Calculated properties

- silanol-terminated α-quartz SiO$_{2}$(0001) slab (geminal SiOH: 9.7 nm⁻²), N atom (in C12H31N4W; bonded to H, 2 C and W; donating an H bond to O) of reacted W(NtBu)2(NMe2)2 (turned into C12H31N4W (with H from the slab, on O)), θ = 0.70 nm⁻²: HSE06 ΔSCF on r2SCAN+rVV10 geometries (remark: not checked against measurements; other products may be lower) core-level N 1s binding-energy shift (relative to N bonded to 2 C and W in gaseous W(NtBu)2(NMe2)2) 1.91 eV